Ga₄Ta₃NbO₁₆ (C2)
functional: r²SCAN
energy relative to the composition-weighted average of GaTaO₄ and GaNbO₄ in their P2/c forms: -0.151 meV per atom